Computed values

According to r²SCAN+rVV10, rock-salt GaN co-doped with 12.5 at.% Ca and 12.5 at.% Ge (cation basis) (unstressed, disorder represented by a single Ga₃₆Ca₆Ge₆N₄₈ quasirandom cell) (remark: not checked against measurements) has a lattice constant a of 4.396 Å. At the rev-vdW-DF2 level, the reaction Si₃H₈* + Br* → SiH₃SiH₂SiH₂* + HBr* on Si-terminated tetragonal MoSi₂(112) precovered with 6.5 Br per nm² (in-plane cell area 1.24 nm²) (remark: not checked against measurements; the surface itself rearranges; the layer rearranges into a higher form than its reference, and a lower one may exist; the layer has a lower arrangement that the search missed) shows a surface reaction energy ΔE, each adsorbate in its own cell of 0.93 eV.